According to DFT (r2SCAN), CoBe2S3 (I-4m2, No. 119) has an energy of formation of -0.95 eV per atom. At the DFT (r2SCAN) level, MnCaSi (P4/nmm, No. 129) shows an energy of formation of -0.52 eV per atom. According to DFT (r2SCAN), Sr2B2O5 (P4/nbm) has an energy of formation of -2.95 eV per atom. At the DFT (r2SCAN) level, SnNiMn7 (P3m1, No. 156) shows an energy of formation of -0.06 eV per atom.